Within DFT-PBEsol, As3Ga2In3P2 (Imm2, #44) ((010) biaxial strain, ε = -1.2%) is found to have a calculated Eg of 0.17 eV.